[HSE06 (partly with r2SCAN force constants) + T-matrix and Boltzmann transport] diamond cubic Si in Fd-3m, Hf on Si's site, neutral, Hf relaxed off the site, 1e20 defects/cm³ (remark: the same calculation in r2SCAN missed its lab check; from a small supercell, whose images affect the defect strongly): mean phonon-defect scattering rate at 1 THz (force-constant perturbation only) = 0.32 ns⁻¹, mean phonon-defect scattering rate at 1.5 THz (force-constant perturbation only) = 1.9 ns⁻¹, mean phonon-defect scattering rate at 2 THz (force-constant perturbation only) = 8.7 ns⁻¹, mean phonon-defect scattering rate at 3 THz (force-constant perturbation only) = 140 ns⁻¹, mean phonon-defect scattering rate at 4 THz (force-constant perturbation only) = 180 ns⁻¹, mean phonon-defect scattering rate at 6 THz (force-constant perturbation only) = 120 ns⁻¹
[DFT-LDA] TiO₂ (anatase, 8 f.u.) with Ca on 1 of the Ti sites and 2 H in interstitial positions, lowest arrangement found, stress-free, space group P1, the ideal anatase cell's axes a ≤ b (remark: the same calculation in PBEsol on the r2SCAN+rVV10 structure missed its lab check): optical dielectric constant along the a axis = 6.05, ion-clamped dielectric constant along b = 5.86, high-frequency relative permittivity parallel to the c axis = 5.49
[RPBE] alpha-titanium aluminium carbide 312 (remark: not checked against measurements): spin-summed Fermi surface area = 15.2 Å⁻², Fermi velocity averaged over the Fermi surface = 4.17 ×10⁵ m/s, g(E_F), electronic density of states per atom at the Fermi level = 0.322 states/(eV atom)
[transition-state theory on r2SCAN+rVV10] amorphous Al2O3 with 7.2 OH per nm², reaction O-H* + MoCp2H2 → O-MoH(C5H5)2* + H2 (MoCp2H2 = bis(cyclopentadienyl)dihydridomolybdenum), 1.11 nm² cell, gas at 10 Pa (remark: this method missed its lab check on sticking probabilities; one patch of a glass that a learned potential made; the slab has a lower form; with estimated vibrations): log10 of the net turnover frequency in s⁻¹ at 150 °C, neglecting competing reactions = -17.7, log10 of the net turnover frequency in s⁻¹ at 250 °C, neglecting competing reactions = -14.4, log10 of the net turnover frequency in s⁻¹ at 350 °C, neglecting competing reactions = -12.2, log10 of the net turnover frequency in s⁻¹ at 450 °C, neglecting competing reactions = -10.6
[HSE06 on r2SCAN geometries] an extra In atom in organosilicate glass (SiCOH) with one methyl group to three Si, charge +1, Fermi level at mid-gap, mean over cells' lowest sites (remark: not checked against measurements; the glass is a bond-switching model): solution energy relative to an isolated In atom = -1.65 eV
[HISS + transition-state theory with a kT/h prefactor] a regular Zn-O bond near the interface of amorphous Al2O3 on amorphous InGaZn4O7, 0.1 Å into the amorphous InGaZn4O7 from interface 2, total charge 0, reaction: Zn-O + H2 → Zn-H + H-O (remark: one path at one site in one model; not checked against measurements): log10 of the ZPE-corrected forward rate constant in s⁻¹ at 125 °C = 0.9, log10 of the ZPE-corrected forward rate constant in s⁻¹ at 400 °C = 6.0, base-10 logarithm of the reverse rate constant (s⁻¹) including zero-point energy at 125 °C = -1.2, base-10 logarithm of the reverse rate constant (s⁻¹) including zero-point energy at 400 °C = 4.8
[ωB97X-D3(BJ)] gas-phase ligand-exchange reaction SiH(CH₃)₃ + BH₃ → SiH₂(CH₃)₂ + BH₂CH₃: entropy change from separated reactants to the transition state on the singlet potential energy surface at 298 K and 1 bar = -148.0 J/(mol K), ΔZPVE from the separated reactants to the singlet TS = 16.5 kJ mol⁻¹
[r2SCAN+rVV10] wurtzite Al0.67Sc0.33N with B on 8.33% of the cation sites, (0001) film at -3% biaxial strain, one quasi-random Al28Sc16B4N48 cell: average volume per cation = 21.86 Å^3, c/a = 1.619, u_avg (wurtzite internal parameter) = 0.3895, σ_∥ (mean in-plane stress, tensile positive) = -9.8 GPa
[r²SCAN] polar orthorhombic (Pca21) Hf0.5Zr0.5O2 with La on 6.25% of the cation sites, compensating vacancies on 1.56% of the O sites and uncompensated vacancies on 1.56% of the O sites, stress-free, one quasi-random Hf15Zr15La2O62 cell, single domain, axis 1 the long one and 3 along the polarization as counted from fluorite (remark: not checked against measurements): elastic stiffness constant C44 = 86 GPa, elastic stiffness constant C55 = 76 GPa, elastic stiffness constant C66 = 108 GPa
[PBEsol on HSE06 geometries] alpha-quartz silicon(IV) oxide, As_Si–Oᵢ pair, charge 0, spin 1/2, about C1 symmetry, nucleus: Si with 4 O at 1.60 to 1.61 Å, 3.57 Å from the atom with the most spin (remark: the isotropic part lacks core polarization): isotropic ²⁹Si hyperfine parameter A_iso = 2.97 MHz, anisotropic HF interaction constant b for ²⁹Si (defined by A∥ = a + 2b) = -0.27 MHz
[HSE06 on r2SCAN geometries] amorphous In-Ga-Zn oxide (In:Ga:Zn = 3:1:1), O atom (bonded to 2 In, 1 Ga and 1 Zn; 2.91 Å from the defect) at an O vacancy holding one H (charge -1; as H on metal; the missing O was bonded to 2 In and 2 Zn; nearest metals Zn at 2.0 Å, In at 2.3 Å, In at 2.4 Å, Ga at 2.5 Å and Zn at 2.6 Å) (remark: such values missed their lab check; a learned potential made the glass; it may ionize in a larger cell; metals trap two of the electrons, and in HSE06 such forms are almost never as stable as charge +1): oxygen-17 quadrupolar coupling C_Q = -2.76 MHz
[r²SCAN] titanium-doped Hf₀.₅Zr₀.₅O₂ in the polar Pca2_1 phase, Ti on 6.25% of cation sites, (001) film at -1% biaxial strain, one quasi-random Hf15Zr15Ti2O64 cell, single domain, axis 1 the long one and 3 along the polarization as counted from fluorite (remark: not checked against measurements): elastic stiffness constant C11 = 378 GPa, elastic stiffness constant C22 = 398 GPa, elastic stiffness constant C33 = 400 GPa, elastic stiffness constant C23 = 131 GPa, elastic stiffness constant C13 = 104 GPa, elastic stiffness constant C12 = 149 GPa
[HSE06 on r2SCAN geometries] amorphous In-Ga-Zn oxide (In:Ga:Zn = 1:3:2), In atom (neighbours O at 2.08, 2.09, 2.13, 2.24 and 2.27 Å; nearest metal Ga at 2.99 Å; 2.59 Å from the defect) at an O vacancy (charge +1; the missing O was bonded to 3 In and 1 Ga; nearest metals Ga at 1.8 Å, In at 2.4 Å, In at 2.5 Å, In at 2.6 Å and Zn at 3.0 Å) (remark: a learned potential made the glass; this form is never the stable one in HSE06): integrated s spin density within the atom's PAW sphere = 0.005 electrons, p-projected spin density integrated over the atomic PAW sphere = 0.001 electrons, net spin of d character in the atom's projector augmented-wave sphere = 0.001 electrons
[ωB97M-V//r2SCAN+rVV10] (110) surface of MgF₂, reaction Mg* + 2 F* + Si(CH3)3(OCH3)(g) → Mg vacancy + MgF(OCH3)(g) + SiF(CH3)3(g) at a top Mg atom (originally bonded to 5 F), 1.58 nm² cell (remark: r2SCAN+rVV10 missed its lab check on which materials etch): overall reaction energy, normalised to the number of atoms removed = 6.09 eV
[r²SCAN] Sc-doped tetragonal (P42/nmc) HfO₂ with Sc on 12.5% of cation sites and compensating vacancies on 3.12% of O sites, clamped to the polar phase's (111) plane at 0% biaxial strain, in its own lowest orientation, one quasi-random Hf28Sc4O62 cell (remark: not checked against measurements; the tetragonal cell is distorted, and is tetragonal only on average): mean optical dielectric constant = 4.65
[HSE06 (partly with r2SCAN force constants) + T-matrix and Boltzmann transport] cubic boron monophosphide, Mo_B, charge +1, 2 unpaired electrons, no free-carrier scattering, 1e20 defects/cm³ (remark: the same calculation in r2SCAN missed its lab check on dopants that give free carriers; leaves out scattering by the defect's spin or reorientation; from a small supercell, whose images affect the defect strongly): lattice thermal conductivity κ_L at 200 K = 192 W/(m·K), lattice thermal conductivity κ_L at 400 K = 110 W/(m·K), lattice thermal conductivity κ_L at 600 K = 83.9 W/(m·K)